At the r²SCAN on r²SCAN+rVV10 geometries level, 2H-WSe2 (P63/mmc) with Si on 2.08% of the Se sites (6.7×10²⁰ cm⁻³) (bulk layered crystal, periodic array of neutral dopants, at the undoped r2SCAN+rVV10 lattice, no spin-orbit coupling) (remark: not checked against measurements; one dopant per cell can't show mixed charge states) shows a number of free carriers per dopant in the host's bands of 0.00.
At the optB88-vdW//rev-vdW-DF2 level, adsorbed O3 on Ru(10-15) bearing 2.2 preadsorbed trimethylenemethane (tmm) units per nm² (1.35 nm² cell, tmm: trimethylenemethane) (remark: the same calculation in rev-vdW-DF2 missed its lab check on clean surfaces; an adsorbed state may be short-lived; it may split as it lands; the layer has a lower arrangement that the search missed; the search may have missed a lower arrangement of the layer) shows an adsorption energy (negative if bound) of -4.39 eV.
According to PBE0-D3(BJ)//ωB97X-D3(BJ), the gas-phase reaction between SiF4 and SiHCl yielding the insertion product SiHClFSiF3 has a reaction enthalpy at 298 K of -170.6 kJ/mol.
At the HSE06 hybrid DFT level, an O vacancy with added F near the GeO2/Ge(001) interface (0.4 angstroms inside the GeO2 (amorphous) from interface 1) (remark: one site in one model) shows a net spin moment (charge state 0) of 1 μB, a length of the F atom's shortest bond, to Ge (charge state 0) of 1.772 Å, an intrinsic atomic orbital (IAO) charge of the F atom (charge state 0) of -0.54 e and a largest Hirshfeld spin of one atom, on Ge (charge state 0) of 0.44 μB.
At the RPBE//rev-vdW-DF2 level, AlF2I on Al-terminated Ni2Al3(10-11) (remark: the same calculation in rev-vdW-DF2 missed its lab check on binding energies) shows a harmonic free energy of adsorption at 10 Pa (200 °C) of -0.70 eV, a harmonic free energy of adsorption at 10 Pa (300 °C) of -0.44 eV and a harmonic free energy of adsorption at 10 Pa (400 °C) of -0.18 eV.
According to HSE06 ΔSCF on r²SCAN+rVV10 geometries, a surface N atom (bonded to 3 H and Ga; donating 2 H bonds to N, donating an H bond to O; 0.1 Å below the adsorbate-free surface's top heavy atom) beside reacted hexafluoroacetylacetone (enol) (split into C5HF6O2 (with no bond to the surface) and H (on N)) on (0001) face of GaN with three quarters of its outermost gallium atoms bound to NH2 and the remainder to NH3 (0.95 nm⁻² coverage) (remark: its lab check passed, but had no case like this; the slab has an unscreened polarization field; the slab's own field lowers the top's lines by roughly 0.2 eV against the substrate's; other products may be lower) has a core-level N 1s binding energy (from the vacuum level of the adsorbate-free surface, calibrated to one measured line) of 403.28 eV and a core-level N 1s binding-energy shift (relative to the substrate's own line) of 2.24 eV.
At the HSE06 on r²SCAN geometries level, a Ga atom (neighbours O at 1.82, 1.82, 1.88 and 1.88 Å; nearest metal Ga at 3.03 Å; 3.62 Å from the defect) at an O vacancy holding two H (charge +1; as two H on metals; the missing O was bonded to 2 Ga and 1 Zn; nearest metals Ga at 1.8 Å, Ga at 2.2 Å, Zn at 2.3 Å, Ga at 2.9 Å and Ga at 3.2 Å) in a-Ga-Zn-O (cation ratio Ga:Zn = 5:1) (remark: a learned potential made the glass; the structure isn't a minimum in HSE06; this method's Ga and In couplings were 30 to 70% too small in two measured radicals; the isotropic part lacks core polarization; this form is never the stable one in HSE06) shows an isotropic ⁶⁹Ga hyperfine coupling of -7.0 MHz, a principal ⁶⁹Ga hyperfine value (smallest in size) of -6.3 MHz, a principal ⁶⁹Ga hyperfine value (middle in size) of -6.9 MHz and a principal ⁶⁹Ga hyperfine value (largest in size) of -7.7 MHz.
At the HSE06 hybrid DFT level, a Ge dangling bond (backed by two Si and one Ge) with added OH near the interface of SiO2 on relaxed Si0.75Ge0.25(001) (depth in Si0.75Ge0.25 = 0.9 Å, relative to interface 1) (remark: one site in one model; the site was built around H, so may be tight; a lower structure may be missing; not checked against measurements) shows a passivation reaction energy (negative if exothermic) exchanging atoms with O2 molecules and H2 molecules (Fermi level at mid-gap of Si0.75Ge0.25) of -3.45 eV and a passivation reaction energy (negative if exothermic) from H2O, releasing 1/2 H2 (Fermi level at mid-gap of Si0.75Ge0.25) of -0.84 eV.
According to RPBE on rescaled r²SCAN geometries, one additional F atom incorporated in an amorphous Ta50Si20N30 matrix (one supercell, rate-limiting saddle of the lowest-barrier percolating path, Ta at 2.02 and 2.27 Å and N at 2.36 Å nearby, without ZPE) (remark: not checked against measurements; a most stable site has a host atom moved to another place, and a lower one may have been missed; for H in metallic glasses such barriers are mostly above the measured ones; a learned potential made the glass) has an activation energy of diffusion of 2.34 eV.
At the PW6B95-D3(BJ)//ωB97X-D3(BJ) level, the gas-phase protolysis TiCpCl3 + HCl → TiCl4 + CpH (remark: the same calculation in ωB97M-V missed its lab check on activation energies) shows an activation enthalpy at 298 K (from separated reactants, singlet path) of 144.5 kJ/mol.
At the rev-vdW-DF2 level, the surface reaction cyclo[C(CHO)CHCHCHCH](ads) → cyclo[C(CO)CHCHCHCH](ads) + H(ads) on Ir(100) shows a C-H distance in the transition state (breaking bond) of 1.45 Å, a magnitude of the transition state's imaginary frequency (rigid slab) of 708 cm-1, a net Bader charge on the adsorbate in the transition state of -0.54 e and a zero-point correction to the forward barrier of -0.17 eV.
At the r²SCAN+rVV10 level, the reaction OH* + AcOH → OAc* + H2O (surface group's replacement) on (101) face of α-cristobalite (SiO2) bearing 4.9 single silanols (≡Si–OH) per square nanometre (1.63 nm² supercell) shows a highest occupied level of the slab (before the step, relative to vacuum) of -8.31 eV, a lowest unoccupied level of the slab (before the step, relative to vacuum) of -1.59 eV and a change in the cell's outward dipole (at the transition state, from the surface before the step) of 0.48 e Å.
At the HSE06 on r²SCAN geometries level, an H atom (neighbours Zn at 1.58 Å (which has 3 O), In at 2.01 Å (5 O); nearest O at 2.60 and 2.69 Å) at interstitial H (charge -1; as H on metal; nearest metals Zn at 1.6 Å, In at 2.0 Å, Zn at 2.7 Å, Zn at 2.8 Å and Zn at 3.1 Å) in amorphous In-Ga-Zn oxide (In:Ga:Zn = 4:2:3) (remark: such values missed their lab check, which had only other elements; a learned potential made the glass; usually not the lowest form at this charge; includes a lasting rearrangement of the glass) shows a quadrupole coupling C_Q of ²H of 0.070 MHz and a field-gradient asymmetry η of 0.34.
According to RPBE on r²SCAN geometries, vacancy-assisted Nb migration in Ru1 Ti1 (space group No. 221) (Ti-site substitutional–vacancy pair, vacancy also on the Ti site) (remark: the same calculation in r2SCAN missed its lab check) has an activation energy of diffusion at a fixed vacancy concentration of 2.67 eV.
At the GGA-PBEsol level, a random distribution of Ti on the Cu sublattice of copper (space group No. 225) (concentration of 5.8 per 100 host sites) shows a root-mean-square displacement of the atoms from their lattice sites of 0.05 Å and a largest principal strain against the perfect crystal at equal volume (in any cell, uncertain by up to 2 points) of 0.5 %.
According to LAK on r²SCAN geometries, a Ga atom (neighbours O at 1.84, 1.85, 1.87 and 1.91 Å; nearest metal Ga at 3.09 Å; 3.48 Å from the defect) at an O vacancy with one H 4.3 Å away (charge 0; as H on metal; the missing O was bonded to 3 Ga; the metals nearest to the vacant site are Ga at 1.7 Å, Zn at 2.0 Å, In at 2.1 Å, Ga at 3.1 Å and Zn at 3.4 Å) in amorphous InGaZnO_x (In/Ga/Zn molar ratio 1/4/1) (remark: not checked against measurements; a learned potential made the glass; the isotropic part lacks core polarization; this form is never the stable one in HSE06) has an isotropic ⁶⁹Ga hyperfine coupling of 30.8 MHz, a principal ⁶⁹Ga hyperfine value (smallest in size) of 28.5 MHz, a principal ⁶⁹Ga hyperfine value (middle in size) of 28.8 MHz and a principal ⁶⁹Ga hyperfine value (largest in size) of 35.2 MHz.